{"compound": "TiAl", "space_group": "P3m1, No. 156", "system": "neutral vacant Al site (site 2 of 5), 40-atom cell", "method": "HSEsol", "density of electronic states g(E) within roughly 0.4 eV on either side of the Fermi level [states/eV per atom]": 0.623}
{"compound": "MoPAs", "space_group": "Cmc2₁, No. 36", "method": "LDA", "density of electronic states g(E) within roughly 0.2 eV on either side of the Fermi level [states/eV per atom]": 0.182}
{"compound": "KAuS₃", "space_group": "C2/c, No. 15", "method": "r2SCAN", "me* [m₀]": 0.81}
{"compound": "PtSn4-type IrSn₄", "system": "(010) facet, 11.5 Å film", "method": "vdW-DF-cx", "density of electronic states g(E) within roughly 0.2 eV on either side of the Fermi level [states/eV per atom]": 0.474}
{"compound": "Pt3BSi8P6", "space_group": "P1", "system": "middle pair", "method": "r2SCAN", "energy of the pair relative to the two isolated defects [eV]": 0.240}
{"compound": "BaGaP₂O₈", "space_group": "C2/m, No. 12", "method": "HSE12s", "density of electronic states g(E) within roughly 0.4 eV on either side of the Fermi level [states/eV per atom]": 0.478}
{"compound": "NiTl₂OsO₆", "space_group": "Fm-3m, No. 225", "system": "neutral vacant Tl site, 40-atom cell", "method": "r2SCAN", "remark": "not the ground state", "average outward displacement of the defect's nearest neighbors [Å]": 0.017, "maximum change in position of a host atom [Å]": 0.049}
{"compound": "CaZnIn₄", "system": "(110)-oriented slab, about 13 Å thick (on the ordered crystal's own axes), with Mg for the outermost Ca", "method": "HISS", "density of electronic states g(E) within roughly 0.2 eV on either side of the Fermi level [states/eV per atom]": 0.294}
{"compound": "TaFeAs", "space_group": "Pnma, No. 62", "system": "neutral vacant Ta site, 24-atom cell", "method": "HSE06", "density of electronic states g(E) within roughly 0.4 eV on either side of the Fermi level [states/eV per atom]": 0.391}
{"compound": "SrHI", "space_group": "P4/nmm", "system": "sheet, 1 layer", "method": "MVS", "ionization potential (IP) [eV]": 7.05}
{"compound": "Sn4AsTe2S", "space_group": "P2/m", "method": "PBEsol", "density of electronic states g(E) within roughly 0.4 eV on either side of the Fermi level [states/eV per atom]": 0.383}
{"compound": "Sc2InS", "space_group": "R3m", "system": "(11-20) surface, 8.8 Å film", "method": "r2SCAN", "γ_surf [J/m2]": 1.13}
{"compound": "Ni₈Zn₃Hg₃Ge₂", "space_group": "Amm2, No. 38", "method": "r2SCAN", "cell volume per atom [Å³ per atom]": 13.3}
{"compound": "CaZnCdTeO₆", "space_group": "R3, No. 146", "method": "HSE06", "me* [m₀]": 0.32}
{"compound": "TiWMn₄", "space_group": "F-43m, No. 216", "system": "neutral H interstitial defect, 24-atom cell", "method": "r2SCAN", "maximum change in position of a host atom [Å]": 0.095}
{"compound": "SrMn₂F₆", "space_group": "C2/m, No. 12", "method": "PBEsol", "remark": "not the ground state", "cell volume per atom [Å³ per atom]": 15.6}
{"compound": "TaNbInC", "space_group": "P-6m2", "system": "W substituting for Ta, 1 in 8", "method": "PBEsol", "density of electronic states g(E) within roughly 0.4 eV on either side of the Fermi level [states/eV per atom]": 0.422}
{"compound": "In2STe2", "space_group": "Imm2", "system": "(100) surface, 4.4 Å film", "method": "EV93", "ionization potential (IP) [eV]": 5.23}
{"compound": "CaPtSi", "space_group": "Pnma", "method": "HSE12", "calculated band gap [eV]": 0.00}
{"compound": "LaSc₂Ga₄", "space_group": "Immm, No. 71", "system": "(100) facet, 8.1 Å film", "method": "r2SCAN", "⟨dNN⟩ [Å]": 2.678, "slab thickness d between the centres of the outermost atoms [Å]": 6.599, "separation of the closest pair of atoms [Å]": 2.410}
{"compound": "TaPdZn₂", "space_group": "P4/mmm, No. 123", "system": "neutral Pd-on-Ta antisite, 32-atom cell, from the pure elements", "method": "AM05", "remark": "doubtful: it includes the strain energy of another functional's geometry", "formation energy E_f [eV]": -0.33}
{"compound": "V₇Co", "space_group": "I4/mmm, No. 139", "system": "(100) facet, 8.2 Å film", "method": "HSE12s", "remark": "doubtful: it includes the strain energy of another functional's geometry", "γ_surf [J/m2]": 2.94}
{"compound": "Ba₃Mg₆Pt₃Ag₂Au", "space_group": "Fmm2, No. 42", "method": "PBEsol", "cell volume per atom [Å³ per atom]": 23.6}
{"compound": "V₅Pd", "space_group": "C2/m, No. 12", "system": "(100) facet, 4.4 Å film", "method": "r2SCAN", "remark": "doubtful", "density of electronic states g(E) within roughly 0.2 eV on either side of the Fermi level [states/eV per atom]": 1.107, "spin polarization near the Fermi level [%]": 49.36, "maximum atom-resolved spin moment [μ_B]": 1.990}
{"compound": "MnFe₅PtPd", "space_group": "Amm2, No. 38", "system": "Ag substituting for Pd, 1 in 4", "method": "PBEsol", "remark": "doubtful: it relaxed to a cell whose proportions differ from the given one's by over 8%", "density of electronic states g(E) within roughly 0.4 eV on either side of the Fermi level [states/eV per atom]": 0.968, "spin polarization near the Fermi level [%]": -28.52, "total magnetization of the cell [μ_B]": 69.54, "maximum atom-resolved spin moment [μ_B]": 3.255}
{"compound": "BaCoSi₂", "space_group": "Pmmn, No. 59", "system": "Ca substituting for Ba, 1 in 8", "method": "optB88-vdW", "remark": "doubtful: it includes the strain energy of another functional's geometry", "energy of substitution [eV]": 0.27}
{"compound": "HfCoNiZn", "space_group": "F-43m, No. 216", "method": "r2SCAN+rVV10", "cell volume per atom [Å³ per atom]": 13.2}
{"compound": "Pb₃S₂Te", "space_group": "C2/c, No. 15", "system": "(010) facet, 13.0 Å film", "method": "r2SCAN", "calculated smallest valence-to-conduction band gap at the same k-point [eV]": 1.223}
{"compound": "AcIrH₆", "space_group": "R-3m, No. 166", "system": "Zr substituting for Ac, 1 in 4", "method": "OFR2", "total magnetization of the cell [μ_B]": 1, "maximum atom-resolved spin moment [μ_B]": 0.677}
{"compound": "Sc₂CoSiGe", "space_group": "C2/m, No. 12", "method": "PBEsol", "ΘD (elastic) [K]": 514.5}
{"compound": "TaNbN", "space_group": "P-3m1, No. 164", "system": "Zr substituting for Nb, 1 in 8", "method": "r2SCAN-L", "density of electronic states g(E) within roughly 0.4 eV on either side of the Fermi level [states/eV per atom]": 0.446}
{"compound": "HfPtTe₄", "space_group": "P-3m1, No. 164", "method": "r2SCAN+rVV10", "a [Å]": 3.989, "length of lattice vector c [Å]": 12.36}